DFT results

C13H14BrNO in P21 by r²SCAN+rVV10 → mean Bader effective charge Q_B of C 0.15 e, mean Bader effective charge Q_B of H 0.05 e, mean Bader effective charge Q_B of O -1.25 e, mean Bader effective charge Q_B of N -1.30 e, mean Bader effective charge Q_B of Br -0.08 e
Zr12IrIn3 in P4/mmm, tetragonal by DFT-r2SCAN → ħω_p (intraband, unscreened) 2.53 eV, smallest eigenvalue of the unscreened plasma frequency tensor 2.18 eV, lowest plasmon excitation energy 15.71 eV, localised surface plasmon Q factor (−ε_1/ε_2) for 633 nm light 0.25, solar absorptance of an opaque sample 37 %, visible transmittance T_vis at a film thickness of 10 nm 22 %
La3MgIr in P-1 by DFT-r2SCAN → E_f -0.4 eV/atom
Pb2PaVO6 in P21/c by DFT-r2SCAN → ΔE_hull 111 meV/atom, atomisation energy per atom 5.83 eV/atom, ρ_calc 9.22 g cm⁻³, formation energy with SOC -2.406 eV/atom
YbMg2Sb2 in P-3m1, trigonal by r²SCAN+rVV10 → E_f -0.8 eV/atom
Ca2PaS4 in Pbam, orthorhombic by DFT-HSE06 → calculated band-gap energy 2.1 eV
K2PbCu(NO2)6 in Fmmm by DFT-r2SCAN → dE_g/dP -38.9 meV/GPa, calculated V(dE_g/dV) 1.33 eV, calculated logarithmic volume derivative of the minimum direct bandgap 1.10 eV, log-log slope of magnetic moment versus volume 0.02, B 34.3 GPa
Sc4InGaC2 in P-6m2, hexagonal by DFT-r2SCAN → E_f -0.7 eV/atom
FeNi2 in Pnma, orthorhombic by DFT-r2SCAN → m(Fe) 3.12 Bohr magnetons
C15H12N2O4 in P-1, triclinic by r²SCAN+rVV10 → cell volume per atom 10 Å^3/atom
C9H6BrNO in C2/c, monoclinic by r²SCAN+rVV10 → average volume of carbon atoms by Bader partitioning 9.9 Å3, average volume of hydrogen atoms by Bader partitioning 5.9 Å3, average volume of oxygen atoms by Bader partitioning 16.7 Å3, average volume of nitrogen atoms by Bader partitioning 14.1 Å3, average volume of bromine atoms by Bader partitioning 33.5 Å3
La2MnCdAs2O2 in P-4m2, tetragonal by DFT-r2SCAN → separation of the two highest valence bands in the VBM spin channel 0.00 eV
Au3Sn2Ge2 in C2/m, monoclinic by DFT-r2SCAN → L* 88, colour parameter a* 0.00, b* value 1, chroma in the CIE L*a*b* colour space 1
CaPdSi in Pnma, orthorhombic by DFT-r2SCAN → L* 71, colour parameter a* 16, b* value 5, chroma in the CIE L*a*b* colour space 17
TaNi14Sn in P4/mmm by DFT-r2SCAN → number of 5d electrons per tantalum atom in filled states 4.1, centroid of the occupied Ta 5d PDOS (E_F = 0) -3.51 eV, number of 3d electrons per nickel atom in filled states 8.8, centroid of the occupied Ni 3d PDOS (E_F = 0) -2.23 eV, number of 5s electrons per tin atom in filled states 1.4, centroid of the occupied Sn 5s PDOS (E_F = 0) -9.19 eV
MgFeSi2O6 in C2/c, monoclinic by r²SCAN+U → average iron spin moment with its induced spin polarisation included 4 Bohr magnetons